Calculated properties

* triclinic MnCa2SbO6 (P-1, No. 2), calculated at 600 K: r2SCAN+U phonon frequency at 50% of cumulative κ_lat (grain size 100 nm) 84 cm^-1, phonon frequency at 90% of cumulative κ_lat (grain size 100 nm) 351 cm^-1